DFT results

r²SCAN+rVV10 run on chlorine-passivated (2×1) reconstruction of the silicon (001) surface, outside the reaction site, reaction H* + H* → H2(g) (recombinative desorption) at the two atoms of one dimer (Si-H and Si-H), surface supercell of 2.36 nm² finished: zero-point correction to the activation barrier = -0.10 eV, zero-point energy correction to the reaction energy to the separated products = -0.16 eV
r²SCAN+rVV10 run on amorphous SiO2 with 4.1 Si-CH3 per nm², etch step (*O)3Si(CH3) + HF(g) → (*O)3SiF + CH4(g) (HF replacing CH3), at a site where one Si atom starts bonded to O at 1.62, O at 1.64, O at 1.67, C at 1.85 Å, 1.45 nm² cell (remark: one patch of a glass that a learned potential made; one site of one small amorphous model) finished: ZPE correction to E_a (from the adsorbed state) = -0.09 eV, ZPVE correction to the saddle-point energy relative to isolated reactants = -0.01 eV, ZPVE correction to the adsorption energy before reaction = 0.07 eV
r²SCAN+rVV10 run on otherwise H-covered Si(001)-2×1, reaction CH3* + H* → CH4(g) (recombinative desorption) at neighbouring atoms of two dimers in one row (Ge-CH3 and Ge-H), 2.36 nm² cell finished: ZPE correction to the activation barrier, measured from the start of the path = -0.11 eV